Computed values

Rb2CdF4 [I4/mmm] (+1.6% biaxial strain in the (001) plane, other dimensions held) was studied in r²SCAN+D3(BJ)-ATM, where its energy relative to the unstrained cell equals 3.130 meV/atom and its mean in-plane stress, positive in tension equals 1.559 GPa.
Within r²SCAN, ordered Mg0.5Cd0.5O [R-3m] is found to have a lattice constant a of 3.139 Å, a lattice constant c of 15.72 Å, a density of 6.267 g/cm³, a mean distance to the nearest neighbour of 2.192 Å and a shortest distance from Cd to another atom of 2.336 Å.
SrCa3Ga2 [P4mm] was studied in PET-MAD-S 1.6 (machine-learned potential), where its lowest optical phonon at the zone centre (negative if imaginary) equals 45.44 cm⁻¹.
Pd3 V1 [Pm-3m] was studied in rev-vdW-DF2, where its net magnetic moment equals 0.30 μB per atom.
Within optPBE-vdW, infinite-layer SrCuO2 [P4/mmm] is found to have a density of states within about 0.2 eV of the Fermi level of 0.193 states/eV per atom and a mean Fermi velocity of 6.381 10⁵ m/s.
Mg2 Pb1 S4 Sn1 [P2/m] was studied in MACE-MPA-0 (machine-learned potential), where its formation energy equals -0.89 eV per atom.
Within r²SCAN, dicesium telluride (Cs2Te) [Pnma] is found to have a formation energy of -1.25 eV per atom. Experiment gives Cs2Te (Pnma) a formation enthalpy of -361.42 kJ/mol (solution calorimetry).
Ge5 Sr1 Te6 [C2/m] was studied in r²SCAN+rVV10+SOC, where its calculated band gap equals 0.72 eV.
Within GGA-PBEsol, Al2 Cu3 In1 [P4/mmm] is found to have a volume of 14.2 Å³ per atom.
Within DFT-LDA, Co3 Si1 [P63/mmc] is found to have a volume of 9.9 Å³ per atom.
trimagnesium dinitride (Mg3N2) [R-3c] (ε_[0001] = -0.5%, uniaxial) was studied in PET-MAD-S 1.6+D3(BJ) (machine-learned potential), where its mean lattice thermal conductivity at 300 K equals 16.19 W/(m K), its lattice thermal conductivity across the c axis at 300 K equals 15.49 W/(m K), its lattice thermal conductivity along the c axis at 300 K equals 17.57 W/(m K) and its mean lattice thermal conductivity at 300 K with a single isotope of each element equals 16.86 W/(m K).
Within GW (G₀W₀@r²SCAN), F6 Hg1 Pd1 [R-3] (lattice parameters set to NiHgF6 values) is found to have a calculated band gap of 4.22 eV.
Within r²SCAN+SOC, Mo1 Pt1 [Pmma] is found to have a density of states within about 0.2 eV of the Fermi level of 0.672 states/eV per atom and a mean Fermi velocity of 3.778 10⁵ m/s.
Within r²SCAN+D3(BJ), H2 Mg2 O3 [P-3m1] (ε_[11-20] = -1%, uniaxial) is found to have an energy relative to the unstrained cell of 0.541 meV/atom and a uniaxial stress, positive in tension of -2.103 GPa.
lead metastannate (PbSnO3) [R3m] was studied in r²SCAN, where its lowest optical phonon at the zone centre (negative if imaginary) equals 69.19 cm⁻¹, its mean electronic relative permittivity equals 5.212, its long-wavelength refractive index (mean over directions) equals 2.283 and its birefringence (extraordinary less ordinary index) equals -0.021.
ordered ZnS0.5Se0.5 [P3m1] was studied in mBJ, where its calculated smallest direct gap equals 3.048 eV.